PtSnS₃Se in Cm, uniaxially strained by +2% along [001] by r2SCAN+D3(BJ) => energy relative to the unstrained cell 3.587 meV/atom, uniaxial stress, positive in tension 2.647 GPa
NiSi₂P₃ in Imm2, uniaxially strained by +1% along [100] by MACE-MPA-0 (machine-learned potential) => energy relative to the unstrained cell 0.405 meV/atom, uniaxial stress, positive in tension 0.771 GPa
GaBP2 in R3m, +1% biaxial strain in the (10-10) plane by DFT (PBEsol) => energy relative to the unstrained cell 2.402 meV/atom, mean in-plane stress, positive in tension 2.617 GPa
NaICl2 in C2/c, +2% biaxial strain in the (001) plane by WC => energy relative to the unstrained cell 0.605 meV/atom, mean in-plane stress, positive in tension 0.271 GPa
ZnInAsSe in R3m, +0.5% biaxial strain in the (0001) plane by TM (remark: doubtful: the cell isn't fully relaxed) => energy relative to the unstrained cell 0.320 meV/atom, mean in-plane stress, positive in tension 0.495 GPa
Ni₄ZrTi₂Sb₄ in I4̄2m, sheared by +4.5% between the [100] and [001] axes by r2SCAN meta-GGA => energy relative to the unstrained cell 7.873 meV/atom, shear stress 2.962 GPa
Mg₆SeTe₅ in R3, (101̄0)-plane biaxial strain: +2% by BEEF-vdW => energy relative to the unstrained cell 4.719 meV/atom, mean in-plane stress, positive in tension 1.146 GPa
SrBaO₄ in Cmmm, (100)-plane biaxial strain: -0.5% by r2SCAN meta-GGA => energy relative to the unstrained cell 0.441 meV/atom, mean in-plane stress, positive in tension -0.899 GPa
tetradymite-type Bi₂Se₂Te, (0001)-plane biaxial strain: +0.75% by SCAN+rVV10 => energy relative to the unstrained cell 0.701 meV/atom, mean in-plane stress, positive in tension 0.547 GPa
MgHg4STe4 in I-4m2, +1.5% biaxial strain in the (001) plane by MACE-MPA-0 (machine-learned potential) => energy relative to the unstrained cell 1.873 meV/atom, mean in-plane stress, positive in tension 0.571 GPa
BaTiNb2O8 in P-3m1, +3% uniaxial strain along [11-20], other dimensions held by DFT (PBEsol) => energy relative to the unstrained cell 6.167 meV/atom, uniaxial stress, positive in tension 3.938 GPa
Z phase (CrTaN), under biaxial strain of +1% in the (100) plane, other dimensions fixed by MACE-MPA-0 (machine-learned potential) => energy relative to the unstrained cell 3.945 meV/atom, mean in-plane stress, positive in tension 5.565 GPa
Zn₂CdMg₂S₅ in I4̄m2, (001)-plane biaxial strain: +1.5% by DFT-LDA => energy relative to the unstrained cell 1.866 meV/atom, mean in-plane stress, positive in tension 0.921 GPa
Cd₄ZnS₂Se₃ in R3m, (0001)-plane biaxial strain: -2% by r2SCAN meta-GGA => energy relative to the unstrained cell 6.006 meV/atom, mean in-plane stress, positive in tension -1.867 GPa
SnSi₂Ge₃ in Cm, under biaxial strain of +2% in the (001) plane, other dimensions fixed by r2SCAN meta-GGA => energy relative to the unstrained cell 9.991 meV/atom, mean in-plane stress, positive in tension 3.242 GPa
Sn3GeO8 in P-4m2, -1% biaxial strain in the (110) plane by DFT (PBEsol) => energy relative to the unstrained cell 1.542 meV/atom, mean in-plane stress, positive in tension -1.909 GPa
Ga₄B₂As₃Sb₃ in P3m1, (0001)-plane biaxial strain: +1.5% by MACE-MPA-0 (machine-learned potential) => energy relative to the unstrained cell 2.992 meV/atom, mean in-plane stress, positive in tension 1.394 GPa
ZnMgSSe in R3m, under biaxial strain of -2.4% in the (101̄0) plane, other dimensions fixed by DFT-LDA => energy relative to the unstrained cell 12.13 meV/atom, mean in-plane stress, positive in tension -3.811 GPa
InBa₂O₃Br in P4/nmm, (001)-plane biaxial strain: -1% by r2SCAN meta-GGA => energy relative to the unstrained cell 1.918 meV/atom, mean in-plane stress, positive in tension -1.524 GPa
Hg5SSeTe3 in R3m, +2% uniaxial strain along [0001] by SOGGA => energy relative to the unstrained cell 2.202 meV/atom, uniaxial stress, positive in tension 1.156 GPa
BeBa₂N₂ in I4/mmm, uniaxially strained by -0.75% along [100] by r2SCAN meta-GGA => energy relative to the unstrained cell 0.315 meV/atom, uniaxial stress, positive in tension -0.658 GPa
GeSi3 in Cmcm, -2.25% biaxial strain in the (001) plane, other dimensions held by r2SCAN meta-GGA => energy relative to the unstrained cell 16.02 meV/atom, mean in-plane stress, positive in tension -5.691 GPa
SnGe₃Si₆ in I4̄m2, -3% [110] uniaxial strain, lateral dimensions fixed by DFT-LDA => energy relative to the unstrained cell 8.694 meV/atom, uniaxial stress, positive in tension -4.393 GPa
Bi2OS2 in P4/nmm, +6.75% shear strain between [001] and [100] by DFT-LDA => energy relative to the unstrained cell 5.313 meV/atom, shear stress 1.148 GPa